Computed values

According to DFT (r2SCAN), the random-alloy phase of Ti0.625Zr0.375O2 (Pbca, orthorhombic) has a mean nearest neighbour distances (Ti–O) of 1.98 Å and a mean nearest neighbour distances (Zr–O) of 2.09 Å.
At the DFT (r2SCAN) level, a random alloy of Ba0.625Sr0.375Cu2O2 (I41/amd) shows a mean nearest neighbour distances (Ba–O) of 2.79 Å and a mean nearest neighbour distances (Sr–O) of 2.63 Å.
According to DFT (r2SCAN), the random-alloy phase of V0.5Mo0.5P4 (C2/c, monoclinic) has a mean nearest neighbour distances (V–P) of 2.43 Å and a mean nearest neighbour distances (Mo–P) of 2.44 Å.
At the DFT (r2SCAN) level, a random alloy of Ag1.75Cu0.25CdSiS4 (Pmn21) shows a mean nearest neighbour distances (Ag–S) of 2.55 Å and a mean nearest neighbour distances (Cu–S) of 2.35 Å.